Computed values

At the rev-vdW-DF2 level, an ordered monolayer of the carboxylic acid C11H5F17O2 (R-COOH → RCOO* + ½ H2, R = 1H,1H,2H,2H-perfluorodecyl) on bare Ni(111) (2.4 molecules per nm², 1 per cell) (remark: this kind of calculation missed its lab check; such tilts were far too large) shows a cant angle of the chains from the surface normal of 57 degrees. According to ωB97M-V//r2SCAN+rVV10, AlMe2(OiPr) adsorbed on bare β-Ga2O3(010) (coverage 0.73 per nm², reacted: split into AlC4H10O (on Ga and O) and CH3 (on Ga), 1 Al-C bond opened) (remark: not checked against measurements; counts from the monomer, though the vapour can be largely dimers; the surface is metastable, as it has a lower form; other products may be lower) has an adsorption energy of the reacted state relative to the gas-phase molecule (negative if exothermic) of -6.54 eV. According to harmonic transition-state theory on optB88-vdW//rev-vdW-DF2, the reaction Rh(C2H4)2(Cp)* → Rh(cyclo[CCHCHCHCH])(C2H4)2* + H* on Rh(100) (remark: the same calculation in rev-vdW-DF2 missed its lab check on barriers; the barrier may be far too high, as the path may not begin at the reactant's lowest pose) has a log10 of the reaction probability per incident gas molecule at 300 °C of 0.0. At the DFT-r2SCAN level, Al_Si + H near the 4H-SiC/SiO₂ interface (polar faces) (depth 5.9 Å in the 4H-SiC, SiO₂ on Si-face (0001), interface 1) (remark: one site in one model; this method missed its lab check) shows a C-H bond distance, charge state 0 of 1.093 angstrom, a harmonic C-H stretch wavenumber, charge state 0 of 2996 cm-1, an anharmonic C-H stretch wavenumber, charge state 0 of 2844 cm-1, a harmonic C-D stretch wavenumber at charge state 0 of 2200 cm-1 and a C-D local vibrational mode (LVM) frequency with anharmonic correction, charge state 0 of 2118 cm-1. According to harmonic transition-state theory on optB88-vdW//rev-vdW-DF2, the reaction Ir(EtCp)(chd)* → Ir(EtCp)* + chd* on Ir(100) (chd: 1,3-cyclohexadiene) (remark: the same calculation in rev-vdW-DF2 missed its lab check on barriers; an adsorbed state has a lower form, perhaps behind a barrier; a much lower path may exist; DFT didn't follow the whole path) has a log10 of the forward rate constant in s⁻¹ at 200 °C of -13.9, a log10 of the forward rate constant in s⁻¹ at 300 °C of -9.3 and a log10 of the forward rate constant in s⁻¹ at 400 °C of -6.1. At the PBEsol ΔSCF on r2SCAN+rVV10 geometries level, an O atom (bonded to Mo, and to Ti of the surface) of intact adsorbed MoO2Cl2 on hydroxylated anatase TiO₂(001) slab with 4.7 terminally bound OH per nm² of surface (areal coverage of 0.78 per square nanometer) (remark: not checked against measurements; the real surface's full reconstruction is left out) shows an O 1s XPS chemical shift referenced to the O atom bonded to Mo in the free MoO₂Cl₂ molecule of -1.60 eV. At the PBEsol on HSE06 geometries level, an O vacancy with added 2 F (charge 0; 0.2 Å into the amorphous HfO2 from the interface; nearest its centre are F at 1.1 Å, F at 1.3 Å and Hf at 1.9 Å) in a stack of amorphous HfO2 on amorphous InGa3Zn2O8 (remark: atoms' shifts narrowly missed their lab check; one small model of the interface; includes a wider rearrangement of the stack; a lower structure may be missing) shows a defect-induced initial-state O 1s core-level shift for one atom 4.0 Å from the defect center of -0.03 eV. At the G0W0@ωB97X-D3(BJ)//ωB97X-D3(BJ) level, gaseous ScBr2(NH2) (name: amidodibromoscandium) (remark: not checked against measurements) shows a BE of occupied level 7 (levels counted from the highest, degeneracies grouped) of 16.7 eV, a BE of occupied level 8 (levels counted from the highest, degeneracies grouped) of 23.1 eV and a BE of occupied level 9 (levels counted from the highest, degeneracies grouped) of 26.3 eV. At the rev-vdW-DF2 level, Ge/GaN(101̄0) (single adatom, bare surface) (remark: not checked against measurements; the adatom is metastable, as it's lower once it enters or rearranges the surface) shows an adatom adsorption energy E_ads (gas-phase atom as zero, negative if bound) of -3.102 eV. According to r2SCAN+rVV10//rev-vdW-DF2, AlCl₃* dissociation to AlCl₂* + Cl* on the (100) face of Al-terminated RuAl carrying 2.5 acetylacetonate per nm² (1.61 nm² cell, acac: acetylacetonate) (remark: the same calculation in rev-vdW-DF2 missed its lab check on clean surfaces' barriers; the saddle has no imaginary mode on a rigid slab; it binds differently on the clean surface; the clean surface's cell may differ in width; the clean surface's value is doubtful) has a change in apparent activation energy relative to the clean surface, both measured from the gas phase of -0.24 eV. According to DFT-r2SCAN, a defect pair of silicon at the hafnium position and scandium at the hafnium position in monoclinic hafnium oxide (most stable configuration of each charge state) (remark: not checked against measurements) has a min eig(Pij), elastic dipole tensor, q = -1, EF − E_VBM = 0 (positive for expansion) of -17.0 eV, a middle eigenvalue of the elastic dipole tensor, charge state -1, EF at the valence band maximum (positive for lattice expansion) of 3.5 eV and a maximum principal elastic dipole, charge -1, EF − E_VBM = 0 (positive for expansion) of 9.4 eV. At the PBEsol on HSE06 geometries level, the rhodium interstitial in beta-silicon nitride (charge +1, spin 1, about S6 symmetry, nucleus: Rh with 6 N at 2.46 Å and 6 Si at 2.81 Å, part of the defect and with the most spin) shows a Voronoi spin population of the atom of 1.494 electrons. According to PBEsol on rescaled r2SCAN geometries, a freestanding 1.69 nm (111) film of hafnium nitride (No. 225) (13 atomic layers, Hf-terminated on both sides, T = 300 K, transport along [12̄1]) (remark: not checked against measurements; functionals differ widely on its moments) has a ballistic electrical conductance per unit transverse length of 18.3 G₀/nm, a ballistic conductance per unit cross-sectional area of 0.841 ×10¹⁵ S/m², a ballistic G/A as a fraction of the bulk value of 0.716 and a conductivity ratio σ/σ_bulk assuming equal, constant relaxation times of 0.330. At the DD-RSH-CAM level, ruthenium at the gallium position in ordered Ga₀.₇₅Al₀.₂₅P (No. 215) (ordered alloy) shows a closest ruthenium–phosphorus distance, charge state +1 of 2.26 angstrom, an off-center distance of the Ru dopant, charge state +1 of 0.01 angstrom, a closest ruthenium–phosphorus distance, charge state 0 of 2.28 angstrom, an off-center distance of the Ru dopant, charge state 0 of 0.11 angstrom, a closest ruthenium–phosphorus distance, charge state -1 of 2.31 angstrom and an off-center distance of the Ru dopant, charge state -1 of 0.00 angstrom. At the HSE06 on r2SCAN geometries level, one impact of a neutral 50 eV Ar atom on hydroxylated α-Al2O3(0001), with 15.3 bridging OH per nm² (incident along the normal, on a line that passes 1.44 Å from H 0.8 Å above the top and 0.95 Å from O at the top, slab at 0 K, at the moment of the greatest force on the projectile) (remark: not checked against measurements; one trajectory, not a mean) shows a potential energy U, with U = 0 for the slab at rest and the projectile infinitely far away of 12.52 eV. According to r2SCAN+rVV10//rev-vdW-DF2, gaseous Pt2(CO)2Cl4 in the saturated vapor over solid Pt2(CO)2Cl4 (molecular crystal, SG P42/m, 2 f.u./primitive cell) (remark: the same calculation in rev-vdW-DF2 missed its lab check on differences between like compounds; melting and decomposition are ignored) has a mole fraction x at the 1 Torr vapor-pressure temperature of 1. At the ωB97M-V/SMD//B3LYP-D4 with no outer waters level, the aqueous conversion of [Ti(NO3)(H2O)5]²⁺ (pentagonal bipyramidal, doublet, ligand bound by 2 O) to [Ti(NO3)(H2O)6]²⁺ (square antiprismatic, doublet, ligand bound by 2 O) (balanced by liquid water; ligand, in any protonation state: nitrate) (remark: not checked against measurements) shows a ΔG° at 25 °C of 20.8 kJ/mol. At the HSE06-D3(BJ)//r2SCAN+rVV10 with a ωB97M-V cluster correction level, the etch step (*O)Si(OH)3 + H2O(g) + H2O(g) → *OH + H2O(g) + Si(OH)4(g) (H2O breaking the last Si-O back bond, with a second H2O as the proton's relay; once the site has reacted with 2 H2O) on amorphous SiO2 with 4.1 OH per nm² (at the Si that starts bonded to O at 1.62, O at 1.63, O at 1.63 and O at 1.63 Å, whose 1.63 Å bond breaks, 1.45 nm² cell) (remark: r2SCAN+rVV10 missed its lab check on barriers; one patch of a glass that a learned potential made; one site of one small amorphous model; the saddle may be that of another motion; the surface is metastable, as it has a lower form) shows an activation energy Ea with respect to the adsorbed reactant state of 1.75 eV, a relative TS energy (separated reactants = 0) of 0.43 eV, a reverse barrier height measured from the adsorbed product state of 1.29 eV and a ΔE_overall (maximum of later-state minus earlier-state energy, incl. desorption) of 2.12 eV. According to DFT-r2SCAN, an H atom (neighbours Ga at 1.57 Å (which has 3 O), Zn at 2.08 Å (4 O); nearest O at 2.53 and 2.82 Å) at an O vacancy holding one H (charge +1; as H on metal; the missing O was bonded to 2 Ga and 1 Zn; nearest metals Ga at 1.8 Å, Zn at 2.0 Å, Ga at 2.8 Å, Zn at 3.3 Å and Ga at 3.5 Å) in a-InGaZnO (In:Ga:Zn = 1:3:2) (remark: such values missed their lab check, which had only other elements; a learned potential made the glass; includes a lasting rearrangement of the glass) has a ²H NMR quadrupolar coupling parameter C_Q of 0.079 MHz and an asymmetry ηQ of the quadrupole coupling tensor of 0.14. According to HSE06 (partly with r2SCAN force constants) + T-matrix, tungsten at the carbon position in 4H-silicon carbide (4H, neutral W_C(h), relaxed off-center, W_i–V_C-like) (remark: not checked against measurements; from a small supercell, whose images affect the defect strongly) has a lowest resonance frequency in phonon scattering from the phase shifts, including broad resonances of 3.9 THz. At the optB88-vdW//rev-vdW-DF2 level, SiHCl₃(a) → SiCl₃(a) + H(a) on Si-terminated Mo₃Si(110) predosed to a coverage of 14.8 F atoms/nm² (surface cell area 1.35 nm²) (remark: the same calculation in rev-vdW-DF2 missed its lab check on clean surfaces' barriers; the layer has a lower arrangement that the search missed; the surface itself rearranges; counts from the reactant's rearranged layer; the top may be too high, as its layer is in a higher form than the reactant's; may include a further rebuilding of the surface; the barrier may be too low, as DFT didn't follow the whole path; it binds differently on the clean surface; the clean surface's value is doubtful) shows a change in apparent activation energy relative to the clean surface, both measured from the gas phase of 1.66 eV. At the RPBE ΔSCF on r2SCAN+rVV10 geometries level, an I atom (bonded to Ti, and to Si of the surface) of intact adsorbed TiI4 on clean (010) face of orthorhombic NiSi (Pnma, shortest axis b) (areal coverage of 0.89 per square nanometer) (remark: its lab check passed, but had no case like this; the thin slab distorts; the surface is metastable, as it has a lower form; partly dissociated, with a bond stretched by over 18%; at best metastable, as a reacted form is lower) shows a BE(I 3d5/2) relative to the Fermi edge with single-line experimental calibration of 619.27 eV. At the DFT-r2SCAN level, tantalum diffusion via vacancies in zirconium carbide (No. 225) (on the Zr sublattice, in a pair with one Zr vacancy) shows a net Bader charge of the Ta atom in the transition state of 1.86 e, a local magnetic moment on Ta in the transition state of 0 μB, a transition-state relaxation volume of 8.5 Å³ and a shortest Ta-C interatomic distance at the saddle point of 2.00 angstrom. According to optB86b-vdW on r2SCAN geometries, interstitial Mg in TaC (Fm-3m) (remark: not checked against measurements) has a heat of solution of Mg from bulk magnesium of 9.64 eV.